Relaxed structures from a DFT study of an N vacancy near the interface of Si3N4 on Si(111)

They can include metastable forms and reference structures, such as a clean host or a free molecule. Learned potentials proposed many of the starting structures, and made any amorphous part.

A periodic cell (H25N82Si172, net moment 1 μB), relaxed in r2SCAN:
279
Lattice="11.5491 0 0 0 13.3358 0 -0.9832 0.6514 26.3475" pbc="T T T"
Si 1.585 3.364 0.529
Si 7.4 6.508 0.476
Si 11.117 6.681 0.488
Si 11.224 0.297 0.725
Si 5.262 3.561 0.739
Si 3.579 6.876 0.678
Si 1.803 10.161 0.676
Si 3.497 0.177 0.782
Si 5.678 10.204 0.77
Si 9.316 10.225 0.944
Si 9.321 3.374 1.006
Si 7.497 0.173 1.15
Si 1.596 5.659 1.239
Si 11.317 8.989 1.281
Si 7.468 8.843 1.412
Si 3.686 9.078 1.488
Si 1.578 12.383 1.487
Si 3.462 2.365 1.602
Si 7.247 2.456 1.619
Si 5.437 5.724 1.561
Si 9.297 5.654 1.6
Si 5.467 12.407 1.575
Si 11.298 2.389 1.729
Si 9.438 12.409 1.804
Si 1.644 5.669 3.703
Si 11.318 9.002 3.727
Si 3.628 9.043 3.841
Si 7.443 8.97 3.81
Si 3.543 2.373 3.939
Si 5.504 5.732 3.916
Si 9.341 5.701 3.94
Si 1.627 12.382 3.863
Si 5.482 12.406 3.91
Si 7.373 2.409 3.955
Si 11.291 2.368 4.037
Si 9.42 12.382 4.085
Si 1.683 7.889 4.541
Si 3.556 4.605 4.639
Si 9.397 7.937 4.621
Si 7.421 11.236 4.599
Si 3.569 11.262 4.614
Si 1.658 1.239 4.747
Si 5.477 1.277 4.721
Si 9.319 1.292 4.75
Si 7.413 4.61 4.721
Si 11.298 4.61 4.669
Si 5.521 7.941 4.684
Si 11.329 11.199 4.676
Si 1.69 7.899 6.931
Si -0.262 4.595 7.029
Si 3.586 4.585 7.019
Si 5.516 7.945 7.032
Si 9.381 7.931 6.982
Si -0.233 11.264 7.012
Si 3.59 11.269 6.956
Si 7.416 11.269 6.972
Si 1.673 1.258 7.091
Si 5.511 1.277 7.063
Si 9.333 1.275 7.096
Si 7.442 4.605 7.061
Si 1.687 10.135 7.702
Si 9.359 10.165 7.696
Si 1.654 3.497 7.843
Si -0.235 6.815 7.753
Si 3.602 6.794 7.785
Si 7.441 6.831 7.782
Si 5.501 10.178 7.786
Si -0.268 13.502 7.831
Si 3.609 13.462 7.796
Si 5.53 3.498 7.851
Si 9.356 3.486 7.867
Si 7.406 13.477 7.861
Si 1.688 10.175 10.022
Si 9.362 10.171 10.016
Si -0.226 6.808 10.099
Si 3.63 6.769 10.147
Si 7.427 6.821 10.127
Si 5.504 10.183 10.147
Si 3.634 13.458 10.128
Si 1.652 3.509 10.217
Si 5.576 3.49 10.23
Si 9.35 3.468 10.242
Si -0.257 13.544 10.2
Si 7.405 13.475 10.253
Si -0.245 9.067 10.701
Si 3.616 2.353 10.828
Si 3.561 9.013 10.787
Si 7.458 9.06 10.808
Si 9.364 5.73 10.861
Si 1.692 12.392 10.855
Si 9.377 12.354 10.87
Si 1.689 5.744 10.996
Si -0.27 2.433 11.106
Si 5.558 5.702 11.065
Si 5.48 12.355 11.101
Si 7.452 2.338 11.158
Si -0.267 9.078 12.989
Si 3.613 2.356 13.127
Si 3.481 9.037 13.09
Si 7.414 9.079 13.122
Si 9.366 5.808 13.18
Si 9.386 12.334 13.192
Si 1.669 12.468 13.188
Si 1.782 5.801 13.387
Si -0.286 2.571 13.537
Si 5.605 5.708 13.491
Si 5.409 12.32 13.54
Si 7.48 2.303 13.636
Si 5.446 8.05 13.892
Si 9.372 8.05 13.866
Si -0.188 11.252 13.868
Si 1.675 1.378 14.032
Si 7.453 11.238 14.01
Si 3.651 4.489 14.081
Si 1.54 8.057 14.052
Si 3.387 11.126 14.098
Si -0.246 5.037 14.195
Si 9.55 1.065 14.266
Si 5.321 1.216 14.332
Si 7.64 4.661 14.318
N 5.367 8.578 15.534
H 7.641 11.024 15.483
N 9.678 8.236 15.594
N 0.167 11.222 15.616
N 1.961 1.494 15.747
N 3.547 3.922 15.706
N 3.004 10.444 15.733
H 7.095 2.2 15.786
N -0.544 5.891 15.817
N 1.045 8.426 15.788
N 9.885 13.598 15.837
N 8.073 4.852 16.025
H 9.374 9.138 15.952
N 4.779 1.252 16.074
H 6.075 8.184 16.15
Si 3.353 2.282 16.319
Si -0.422 7.627 16.299
Si 1.351 10.099 16.288
H 1.537 0.826 16.394
Si 4.34 9.563 16.469
H -0.326 3.211 16.632
Si 9.699 5.049 16.619
Si -0.561 12.405 16.631
N 7.145 2.303 16.8
N 10.251 3.424 16.823
N 7.089 13.057 17.24
Si 8.806 13.386 17.172
Si 7.096 3.99 17.258
Si 4.035 4.446 17.291
Si 5.96 1.182 17.361
H 3.316 7.623 17.414
N 5.302 10.633 17.405
H 3.497 12.478 17.446
N 5.636 4.68 17.546
H 8.166 7.917 17.534
H 2.034 5.607 17.703
N 3.684 8.535 17.673
N 9.695 11.924 17.65
N 0.656 13.064 17.727
N 3.276 2.921 17.907
Si 6.659 11.522 17.934
N 1.028 10.396 18.007
N 2.978 5.606 18.075
N 9.547 5.848 18.149
N 10.843 8.175 18.056
H 0.3 0.552 18.207
Si 9.634 2.752 18.257
N 9.411 1.072 18.409
Si 9.255 7.476 18.393
N 3.238 12.146 18.372
N 7.875 10.382 18.533
N 8.164 3.644 18.641
Si 1.588 11.942 18.658
H 10.078 5.42 18.9
Si 4.47 11.067 18.913
N 5.149 1.436 19.023
Si 0.112 9.352 19.024
H 0.143 3.577 19.111
Si 9.272 11.235 19.124
Si 4.405 8.6 19.201
N -0.597 2.945 19.391
N 6.076 8.23 19.425
N 5.851 12.022 19.373
H 7.356 1.084 19.51
Si 3.793 2.59 19.459
Si 7.335 9.324 19.712
Si 3.136 5.693 19.775
Si 8.716 0.687 19.913
H 1.65 1.854 19.911
N 8.441 7.83 20
N 10.392 10.187 20.01
Si 5.61 13.532 20.126
Si 7.777 4.207 20.172
N 3.693 7.349 20.153
N 4.072 4.23 20.287
N 6.607 5.461 20.33
N 8.62 12.348 20.292
N 1.245 9.043 20.359
N 1.599 11.964 20.412
N 2.473 1.97 20.499
Si 6.78 7.075 20.486
N 1.593 6.158 20.626
H 9.052 7.903 20.821
N 9.266 4.532 20.945
Si 2.213 7.743 20.908
Si 10.379 3.187 20.965
N 9.194 1.834 21.13
N 6.758 3.236 21.224
Si 5.509 4.436 21.248
N 7.14 10.006 21.254
Si 1.378 10.506 21.33
N 4.434 12.968 21.268
N 6.655 0.586 21.531
Si 2.849 12.513 21.578
Si 7.756 11.619 21.725
N 0.304 3.925 21.759
Si 10.248 10.138 21.787
Si 7.633 1.96 21.948
Si 0.626 5.574 21.905
Si 2.104 1.927 22.208
N 6.499 7.405 22.169
N 2.834 10.857 22.219
Si 9.417 5.047 22.535
N 10.679 6.25 22.498
N 0.207 10.445 22.526
N 2.633 8.144 22.573
Si 6.599 9.017 22.594
N 9.152 11.213 22.582
Si 5.537 13.156 22.579
N 9.626 8.747 22.76
Si 3.554 9.517 22.79
N 2.455 13.623 22.771
N 5.171 5.014 22.884
N 6.553 11.905 23.059
N 0.638 1.94 23.184
N 3.358 2.675 23.234
H 2.48 5.344 23.248
N 8.04 5.522 23.326
N 5.092 9.531 23.274
N 9.975 3.654 23.438
N 1.561 5.766 23.379
Si 6.447 6.136 23.404
Si 0.128 3.549 23.496
N 7.841 1.905 23.645
Si 10.431 7.487 23.667
Si 8.938 9.982 23.791
N 4.999 0.61 23.999
Si 3.323 1.063 24.035
Si 4.399 3.845 24.009
Si 1.842 7.394 23.95
N 7.336 9.571 24.102
N 0.368 8.2 24.213
Si 0.206 9.952 24.2
Si 6.025 10.713 24.183
Si 6.391 1.563 24.56
Si 9.141 2.679 24.59
N 5.662 3.037 24.846
Si 0.601 1.71 24.901
N 10.194 10.226 24.899
H 1.801 11.547 24.939
Si 8.327 5.699 25.023
N 9.648 6.877 25.135
H 3.853 7.289 25.059
N 0.653 3.473 25.182
H 6.354 3.71 25.171
N 6.701 6.456 25.16
N 10.361 1.462 25.337
N 2.897 7.559 25.266
N 1.207 10.797 25.269
H 10.165 11.132 25.348
H 5.033 12.317 25.328
N 2.178 0.966 25.375
N 3.799 4.604 25.41
H 2.947 5.148 25.402
N 5.076 11.304 25.436
N 8.516 4.029 25.599
H 7.705 13.362 25.599
N 7.085 0.783 25.859
H 8.133 11.271 25.851

A periodic cell (H25N82Si172, net moment 1 μB), relaxed in r2SCAN:
279
Lattice="11.5491 0 0 0 13.3358 0 -0.9832 0.6514 26.3475" pbc="T T T"
Si 1.617 3.368 0.51
Si 7.421 6.501 0.464
Si 11.131 6.674 0.461
Si 3.595 6.879 0.646
Si 11.235 0.3 0.716
Si 5.28 3.577 0.71
Si 1.809 10.16 0.66
Si 3.502 0.174 0.767
Si 5.694 10.212 0.757
Si 9.331 10.229 0.928
Si 9.343 3.376 1.009
Si 7.508 0.176 1.14
Si 1.616 5.663 1.215
Si 11.327 8.99 1.25
Si 7.483 8.846 1.398
Si 3.697 9.079 1.476
Si 1.583 12.38 1.482
Si 3.49 2.366 1.582
Si 7.263 2.462 1.614
Si 5.449 5.733 1.553
Si 9.318 5.658 1.599
Si 5.475 12.411 1.568
Si 11.324 2.394 1.72
Si 9.446 12.411 1.8
Si 1.66 5.675 3.686
Si 11.329 9.002 3.711
Si 3.642 9.042 3.83
Si 7.455 8.971 3.799
Si 3.561 2.374 3.922
Si 5.517 5.73 3.908
Si 9.353 5.704 3.936
Si 1.635 12.383 3.858
Si 5.491 12.407 3.903
Si 7.388 2.408 3.95
Si 11.306 2.367 4.029
Si 9.431 12.382 4.08
Si 1.692 7.895 4.539
Si 3.564 4.605 4.638
Si 9.405 7.941 4.624
Si 7.427 11.239 4.604
Si 3.575 11.264 4.615
Si 1.671 1.242 4.747
Si 5.488 1.28 4.723
Si 7.423 4.612 4.724
Si 11.311 4.613 4.665
Si 5.53 7.942 4.683
Si 11.335 11.197 4.681
Si 9.331 1.293 4.754
Si 1.694 7.9 6.93
Si -0.257 4.596 7.027
Si 3.588 4.587 7.021
Si 5.52 7.945 7.032
Si 9.384 7.932 6.985
Si -0.233 11.259 7.02
Si 3.593 11.267 6.958
Si 7.417 11.267 6.976
Si 1.679 1.258 7.092
Si 5.515 1.276 7.065
Si 9.338 1.273 7.1
Si 7.447 4.606 7.064
Si 1.688 10.135 7.715
Si 9.354 10.164 7.716
Si -0.233 6.816 7.76
Si 3.603 6.797 7.794
Si 7.442 6.834 7.793
Si 5.502 10.177 7.799
Si -0.264 13.501 7.841
Si 3.611 13.46 7.804
Si 1.655 3.498 7.85
Si 5.531 3.498 7.858
Si 9.36 3.487 7.874
Si 7.408 13.477 7.871
Si 1.687 10.171 10.035
Si 9.35 10.165 10.038
Si -0.229 6.808 10.106
Si 7.423 6.823 10.139
Si 3.633 13.453 10.136
Si 1.648 3.508 10.225
Si 5.571 3.489 10.237
Si 9.349 3.467 10.248
Si 3.626 6.772 10.157
Si 5.499 10.18 10.161
Si -0.257 13.54 10.21
Si 7.402 13.472 10.264
Si -0.252 9.066 10.716
Si 3.611 2.349 10.834
Si 3.558 9.014 10.813
Si 7.442 9.056 10.85
Si 9.36 5.73 10.871
Si 1.691 12.387 10.871
Si 9.373 12.352 10.884
Si 1.684 5.745 11.008
Si -0.274 2.432 11.118
Si 5.551 5.702 11.075
Si 5.475 12.352 11.118
Si 7.448 2.338 11.167
Si -0.276 9.072 13.004
Si 3.606 2.345 13.13
Si 3.477 9.033 13.118
Si 9.36 5.807 13.188
Si 7.387 9.07 13.172
Si 9.383 12.334 13.205
Si 1.669 12.455 13.204
Si 1.776 5.803 13.397
Si -0.289 2.571 13.55
Si 5.596 5.7 13.499
Si 7.475 2.3 13.644
Si 5.402 12.314 13.558
Si 9.361 8.048 13.881
Si -0.194 11.247 13.881
Si 1.668 1.365 14.038
Si 5.418 8.029 13.954
Si 7.449 11.24 14.027
Si 3.64 4.478 14.078
Si 1.533 8.057 14.073
Si 3.384 11.114 14.136
Si -0.251 5.038 14.205
Si 9.547 1.064 14.279
Si 5.317 1.211 14.338
Si 7.634 4.659 14.322
H 7.643 11.033 15.497
N 9.674 8.23 15.6
N 5.258 8.448 15.618
N 0.162 11.221 15.62
N 1.96 1.471 15.747
N 3.534 3.902 15.691
H 7.076 2.204 15.781
N -0.549 5.887 15.817
N 1.034 8.424 15.797
N 2.995 10.427 15.757
N 9.88 13.593 15.839
N 8.066 4.857 16.021
H 9.345 9.116 15.974
N 4.779 1.244 16.068
Si 3.349 2.265 16.318
Si -0.429 7.625 16.318
H 5.837 7.91 16.261
Si 1.342 10.098 16.309
H 1.524 0.815 16.401
Si 4.314 9.539 16.543
H -0.334 3.214 16.642
Si 9.692 5.047 16.621
Si -0.566 12.4 16.644
N 7.134 2.309 16.794
N 10.236 3.418 16.808
N 7.088 13.06 17.228
Si 8.801 13.382 17.177
Si 7.082 3.994 17.254
Si 4.019 4.439 17.277
Si 5.959 1.178 17.364
N 5.293 10.666 17.381
H 3.462 12.509 17.423
N 5.621 4.692 17.51
H 8.153 7.901 17.529
H 3.293 7.668 17.556
H 1.997 5.536 17.676
N 9.686 11.921 17.653
N 0.645 13.072 17.73
N 3.654 8.59 17.801
N 3.275 2.908 17.896
Si 6.656 11.524 17.93
N 2.942 5.583 18.041
N 1.007 10.406 18.012
N 9.549 5.847 18.147
N 10.833 8.175 18.058
H 0.272 0.551 18.213
Si 9.62 2.752 18.25
N 9.402 1.073 18.408
Si 9.243 7.474 18.397
N 3.222 12.183 18.356
N 7.864 10.381 18.534
N 8.15 3.649 18.632
Si 1.579 11.949 18.672
H 10.101 5.428 18.888
Si 4.461 11.109 18.899
N 5.152 1.442 19.015
Si 0.11 9.348 19.038
H 0.147 3.563 19.098
Si 9.264 11.229 19.13
N -0.608 2.949 19.374
Si 4.36 8.655 19.368
N 5.856 12.045 19.361
H 7.355 1.086 19.512
Si 3.786 2.583 19.454
N 6.048 8.257 19.468
Si 3.104 5.658 19.747
Si 7.326 9.33 19.723
Si 8.713 0.684 19.918
H 1.674 1.733 19.91
N 8.43 7.825 19.991
N 10.379 10.179 20.012
N 3.685 7.255 20.141
Si 5.609 13.542 20.127
Si 7.769 4.214 20.166
N 4.065 4.209 20.268
N 6.593 5.464 20.313
N 1.244 9.019 20.35
N 8.619 12.346 20.299
N 1.585 11.959 20.414
N 2.47 1.981 20.492
Si 6.763 7.079 20.488
N 1.551 6.126 20.584
H 9.041 7.896 20.813
N 9.258 4.527 20.938
Si 2.211 7.699 20.902
Si 10.377 3.187 20.95
N 9.192 1.836 21.129
N 6.753 3.24 21.213
Si 5.498 4.435 21.229
N 7.176 10.002 21.269
Si 1.411 10.484 21.342
N 4.431 12.972 21.262
N 6.649 0.598 21.534
Si 2.853 12.473 21.591
Si 7.768 11.611 21.739
N 0.286 3.921 21.752
Si 10.253 10.141 21.791
Si 7.628 1.968 21.942
Si 0.613 5.571 21.886
Si 2.111 1.921 22.199
N 6.529 7.393 22.178
N 2.849 10.849 22.236
Si 3.759 9.438 22.283
Si 9.417 5.043 22.526
N 10.662 6.254 22.476
N 2.645 8.133 22.532
N 0.213 10.432 22.517
Si 6.62 9.008 22.612
N 9.168 11.227 22.6
Si 5.534 13.147 22.568
N 9.619 8.754 22.769
N 2.46 13.625 22.759
N 5.179 5.002 22.876
N 6.549 11.9 23.056
N 0.646 1.949 23.18
N 3.362 2.675 23.235
H 2.438 5.309 23.279
N 8.036 5.496 23.325
N 5.098 9.495 23.27
N 1.533 5.768 23.372
Si 6.448 6.127 23.397
Si 0.136 3.562 23.49
N 9.982 3.666 23.452
N 7.836 1.919 23.643
Si 10.435 7.488 23.648
Si 8.949 9.993 23.805
Si 1.864 7.422 23.895
N 5 0.593 23.998
Si 3.326 1.055 24.022
Si 4.408 3.846 24
N 7.348 9.583 24.125
N 0.367 8.191 24.195
Si 0.228 9.942 24.184
Si 5.989 10.687 24.157
Si 6.389 1.546 24.55
Si 9.143 2.682 24.584
Si 0.611 1.712 24.889
N 5.632 2.999 24.869
N 10.222 10.244 24.909
Si 8.335 5.687 25.008
H 3.841 7.836 25
H 2.113 11.14 25.002
N 9.655 6.864 25.126
N 0.659 3.469 25.182
H 6.309 3.679 25.213
N 6.716 6.449 25.162
N 2.901 7.541 25.247
N 10.366 1.462 25.337
H 3.359 5.54 25.343
N 1.204 10.79 25.274
H 10.206 11.185 25.286
H 5.02 12.318 25.303
N 2.186 0.977 25.373
N 3.866 4.664 25.397
N 5.085 11.309 25.437
N 8.523 4.026 25.608
H 7.697 13.34 25.591
H 8.153 11.288 25.845
N 7.097 0.776 25.854

A periodic cell (H25N82Si172, charge +3), relaxed in r2SCAN:
279
Lattice="11.5491 0 0 0 13.3358 0 -0.9832 0.6514 26.3475" pbc="T T T"
Si 1.592 3.352 0.52
Si 7.415 6.486 0.463
Si 11.122 6.661 0.47
Si 11.224 0.283 0.713
Si 5.267 3.545 0.719
Si 3.586 6.858 0.666
Si 1.81 10.144 0.661
Si 3.494 0.164 0.774
Si 5.685 10.195 0.761
Si 9.32 10.211 0.929
Si 9.326 3.363 1.003
Si 7.502 0.158 1.142
Si 1.605 5.649 1.238
Si 11.324 8.978 1.254
Si 7.477 8.831 1.406
Si 3.697 9.064 1.482
Si 1.581 12.369 1.485
Si 3.473 2.356 1.599
Si 7.253 2.445 1.617
Si 9.313 5.646 1.606
Si 5.452 5.711 1.551
Si 5.471 12.399 1.572
Si 11.309 2.379 1.726
Si 9.443 12.393 1.798
Si 1.645 5.661 3.696
Si 11.321 8.99 3.708
Si 3.631 9.031 3.831
Si 7.446 8.96 3.799
Si 3.545 2.362 3.931
Si 7.374 2.401 3.95
Si 5.506 5.72 3.904
Si 9.341 5.695 3.937
Si 1.626 12.37 3.855
Si 5.482 12.398 3.903
Si 11.291 2.358 4.03
Si 9.422 12.371 4.076
Si 1.687 7.886 4.545
Si 3.559 4.599 4.643
Si 9.402 7.934 4.625
Si 7.424 11.23 4.605
Si 3.572 11.256 4.62
Si 1.662 1.231 4.75
Si 5.483 1.272 4.728
Si 7.416 4.606 4.727
Si 11.302 4.606 4.674
Si 5.527 7.935 4.685
Si 11.333 11.187 4.678
Si 9.322 1.284 4.755
Si 1.684 7.891 6.928
Si 3.578 4.578 7.018
Si 11.28 4.587 7.03
Si 5.511 7.937 7.029
Si 9.375 7.924 6.981
Si -0.24 11.256 7.011
Si 3.585 11.26 6.957
Si 7.408 11.262 6.972
Si 1.667 1.25 7.088
Si 5.505 1.269 7.065
Si 9.326 1.266 7.097
Si 7.436 4.597 7.061
Si 1.687 10.129 7.715
Si 9.357 10.162 7.71
Si -0.236 6.813 7.765
Si 3.601 6.792 7.795
Si 7.44 6.826 7.794
Si 5.501 10.172 7.801
Si -0.269 13.496 7.843
Si 3.608 13.457 7.809
Si 1.651 3.493 7.854
Si 5.528 3.494 7.863
Si 9.354 3.481 7.879
Si 7.406 13.472 7.877
Si 1.679 10.17 10.029
Si 9.348 10.168 10.024
Si -0.238 6.802 10.105
Si 7.412 6.814 10.133
Si 3.625 13.45 10.136
Si 1.636 3.503 10.223
Si 5.562 3.484 10.236
Si 9.336 3.459 10.247
Si 3.618 6.761 10.151
Si 5.491 10.177 10.156
Si -0.268 13.54 10.206
Si 7.392 13.468 10.262
Si -0.248 9.067 10.72
Si 3.609 2.349 10.847
Si 3.558 9.007 10.81
Si 7.456 9.055 10.829
Si 9.36 5.725 10.878
Si 1.689 12.389 10.872
Si 9.374 12.354 10.895
Si 1.683 5.742 11.011
Si -0.276 2.431 11.127
Si 5.551 5.699 11.084
Si 5.476 12.35 11.122
Si 7.446 2.335 11.178
Si -0.288 9.077 13.001
Si 3.597 2.345 13.139
Si 3.462 9.032 13.108
Si 7.396 9.07 13.136
Si 9.342 5.799 13.19
Si 9.367 12.326 13.211
Si 1.659 12.458 13.198
Si 1.764 5.803 13.392
Si -0.3 2.571 13.549
Si 5.587 5.7 13.502
Si 7.462 2.292 13.643
Si 5.395 12.312 13.551
Si 5.436 8.047 13.916
Si 9.367 8.047 13.888
Si -0.19 11.253 13.895
Si 7.447 11.229 14.035
Si 1.672 1.369 14.057
Si 3.645 4.479 14.102
Si 1.531 8.063 14.082
Si 3.384 11.122 14.126
Si -0.253 5.052 14.225
Si 9.557 1.06 14.298
Si 7.637 4.657 14.345
Si 5.315 1.212 14.357
N 5.362 8.569 15.55
H 7.635 11.016 15.503
N 9.676 8.23 15.602
N 0.168 11.223 15.627
N 3.534 3.913 15.714
N 3.001 10.436 15.741
N 1.957 1.478 15.761
H 7.079 2.192 15.79
N -0.548 5.888 15.827
N 1.037 8.427 15.797
N 9.883 13.59 15.848
N 8.073 4.844 16.033
H 9.34 9.11 15.984
N 4.776 1.246 16.079
H 6.065 8.167 16.168
Si 3.346 2.273 16.338
Si -0.426 7.626 16.327
Si 1.349 10.099 16.311
H 1.519 0.825 16.416
Si 4.338 9.556 16.493
Si 9.7 5.038 16.64
H -0.318 3.216 16.661
Si -0.56 12.401 16.657
N 7.139 2.295 16.802
N 10.247 3.409 16.812
N 7.082 13.046 17.241
Si 8.798 13.372 17.185
Si 7.09 3.979 17.269
Si 4.029 4.442 17.304
Si 5.959 1.171 17.378
H 3.312 7.612 17.429
N 5.299 10.628 17.414
N 5.632 4.678 17.532
H 8.172 7.899 17.541
H 3.499 12.474 17.457
H 2.026 5.589 17.718
N 3.673 8.529 17.684
N 9.69 11.912 17.655
N 0.656 13.067 17.741
N 3.274 2.915 17.916
Si 6.657 11.512 17.949
N 1.02 10.396 18.017
N 2.974 5.604 18.078
N 10.842 8.168 18.063
H 0.292 0.548 18.228
N 9.557 5.837 18.163
Si 9.631 2.739 18.255
N 9.407 1.061 18.412
Si 9.254 7.463 18.413
N 3.237 12.138 18.381
N 7.873 10.371 18.537
N 8.161 3.635 18.64
Si 1.588 11.941 18.674
H 10.057 5.395 18.927
Si 4.467 11.06 18.928
N 5.148 1.427 19.027
Si 0.112 9.345 19.037
H 0.143 3.571 19.101
Si 9.269 11.223 19.133
Si 4.403 8.592 19.212
N -0.595 2.936 19.378
N 6.075 8.223 19.427
N 5.851 12.014 19.384
H 7.357 1.073 19.517
Si 3.79 2.58 19.471
Si 7.334 9.316 19.719
Si 3.136 5.685 19.781
Si 8.718 0.675 19.922
H 1.649 1.839 19.916
N 8.44 7.819 20.009
N 10.39 10.176 20.017
Si 5.611 13.525 20.136
Si 7.776 4.197 20.174
N 3.695 7.338 20.161
N 4.072 4.22 20.288
N 6.605 5.45 20.328
N 8.621 12.336 20.3
N 1.247 9.035 20.363
N 1.598 11.957 20.423
N 2.473 1.958 20.504
Si 6.776 7.064 20.487
N 1.592 6.149 20.623
H 9.047 7.891 20.833
N 9.269 4.519 20.939
Si 2.212 7.733 20.91
Si 10.383 3.175 20.953
N 9.198 1.826 21.133
N 6.758 3.226 21.223
Si 5.509 4.424 21.246
N 7.144 9.995 21.263
Si 1.38 10.497 21.338
N 4.435 12.962 21.279
N 6.657 0.579 21.539
Si 2.85 12.503 21.587
Si 7.76 11.609 21.733
N 0.3 3.913 21.753
Si 10.248 10.128 21.793
Si 7.636 1.953 21.948
Si 0.623 5.562 21.895
Si 2.106 1.915 22.209
N 6.498 7.393 22.172
N 2.835 10.846 22.228
Si 9.421 5.036 22.527
N 10.678 6.242 22.49
N 0.208 10.429 22.532
N 2.63 8.131 22.578
Si 6.602 9.004 22.6
N 9.155 11.203 22.594
Si 5.54 13.147 22.586
N 9.625 8.736 22.768
Si 3.558 9.502 22.785
N 2.454 13.613 22.78
N 5.174 5 22.886
N 6.557 11.896 23.067
N 0.642 1.939 23.187
N 3.362 2.664 23.239
H 2.472 5.324 23.242
N 8.039 5.506 23.319
N 5.093 9.517 23.282
N 1.552 5.744 23.378
Si 6.446 6.122 23.395
Si 0.135 3.551 23.492
N 9.983 3.66 23.453
N 7.841 1.908 23.648
Si 10.432 7.474 23.66
Si 8.939 9.971 23.797
Si 1.837 7.375 23.945
N 5.005 0.599 24.012
Si 3.33 1.054 24.034
Si 4.403 3.834 24.004
N 7.337 9.559 24.114
N 0.365 8.182 24.226
Si 0.206 9.934 24.198
Si 6.027 10.7 24.182
Si 6.393 1.56 24.56
Si 9.144 2.674 24.584
Si 0.607 1.704 24.895
N 5.659 3.031 24.865
N 10.198 10.22 24.913
H 1.829 11.509 24.932
Si 8.331 5.682 25.005
H 3.855 7.289 25.049
N 9.65 6.857 25.135
N 0.659 3.464 25.188
H 6.361 3.708 25.163
N 6.708 6.439 25.161
N 10.366 1.456 25.342
N 2.895 7.536 25.265
N 1.212 10.78 25.268
H 10.177 11.154 25.306
H 5.018 12.307 25.313
N 2.18 0.96 25.379
N 3.798 4.597 25.407
H 2.949 5.145 25.395
N 5.084 11.296 25.441
N 8.518 4.021 25.605
H 7.701 13.351 25.588
H 8.133 11.269 25.845
N 7.099 0.783 25.861
